Simulation summary

Rh5Ti (space group Cmmm) | HISS (remark: without LO-TO splitting) | maximum zone-center phonon frequency (no LO-TO splitting): 277 cm^-1
ZrMg6O8 (space group Fm-3m) | MACE-MPA-0 (machine-learned potential) (remark: without LO-TO splitting) | maximum zone-center phonon frequency (no LO-TO splitting): 652 cm^-1
B2NP (space group P-4m2), +1% biaxial strain in the (001) plane | r2SCAN (remark: without LO-TO splitting) | maximum zone-center phonon frequency (no LO-TO splitting): 910 cm^-1
In3MgBa2 (space group Cm) | r2SCAN (remark: without LO-TO splitting) | maximum zone-center phonon frequency (no LO-TO splitting): 214 cm^-1
B2 GaCo (space group Pm-3m), at 9 GPa | SG4 (remark: without LO-TO splitting) | maximum zone-center phonon frequency (no LO-TO splitting): 269 cm^-1
Zr2MoC2N (space group P-3m1) | PBEsol (remark: without LO-TO splitting) | maximum zone-center phonon frequency (no LO-TO splitting): 616 cm^-1
ZnAu3La2 (space group Pmm2) | MACE-MPA-0 (machine-learned potential) (remark: without LO-TO splitting) | maximum zone-center phonon frequency (no LO-TO splitting): 169 cm^-1
Zn5S2Se2Te (space group R3m) | PBEsol (remark: without LO-TO splitting) | maximum zone-center phonon frequency (no LO-TO splitting): 327 cm^-1